{"formula": "Y2Pd2CdHgGe4", "sg": "C222", "xc": "AM05", "formation energy [eV atom⁻¹]": -0.5}